We ran PBEsol on a neutral In monovacancy (site 1 of 4) in monoclinic CaCu4In8 (C2/m) (26-atom supercell, elemental reference states) and found that its ΔE_f is 0.37 eV.